{"formula": "the reaction CH3CCH2* → CH2CCH2* + H* on Cu(111)", "xc": "rev-vdW-DF2", "remark": "not checked against measurements", "reaction energy relative to isolated adsorbed species, without coadsorbate interactions [eV]": 0.46}